Computed values

Task: estimate the PBE result for ordered In0.25Al0.75P (space group P3m1).
Answer: formation energy per atom -0.52 eV atom⁻¹

Task: estimate the PET-OMat-S (machine-learned potential) result for La1 Ni2 P2 (space group I4/mmm).
Answer: formation energy per atom -1.01 eV atom⁻¹

Task: estimate the PBE result for ordered SnGe0.5Si1.5N4 (space group Pm) (remark: doubtful).
Answer: formation energy per atom -0.31 eV atom⁻¹

Task: estimate the PBE result for cesium tetrabromopalladate (space group P4/mmm).
Answer: formation energy per atom -1.32 eV atom⁻¹

Q: What does WC give for Co3Al2Fe (space group P-3m1)?
A: The formation energy per atom is -0.44 eV atom⁻¹.

Task: estimate the PET-OMat-S (machine-learned potential) result for MnP-type palladium monogermanide.
Answer: formation energy per atom -0.45 eV atom⁻¹

Q: What does r2SCAN+rVV10 give for ordered InSe0.25S0.75 (space group R3m)?
A: The formation energy per atom is -0.72 eV atom⁻¹.

Task: estimate the r2SCAN result for C3 Ge2 (space group R3m) (remark: doubtful: it includes the strain energy of another functional's geometry).
Answer: formation energy per atom 0.81 eV atom⁻¹

Q: What does PET-OMAD-S (machine-learned potential) give for ordered CdS0.5Te0.5 (space group R3m)?
A: The formation energy per atom is -0.46 eV atom⁻¹.

Q: What does LDA give for CdZnSnO4 (space group Pmma)?
A: The formation energy per atom is -1.73 eV atom⁻¹.

Q: What does PBEsol give for Al2 B1 Ga1 In4 Sb8 (space group Cm)?
A: The formation energy per atom is 0.05 eV atom⁻¹.

Task: estimate the rSCAN result for frohbergite (iron ditelluride) (remark: doubtful: it includes the strain energy of another functional's geometry).
Answer: formation energy per atom -0.07 eV atom⁻¹
Measurements on FeTe2 (Pnnm) find a formation enthalpy of -17.3 kcal/mol (ε, 298 K).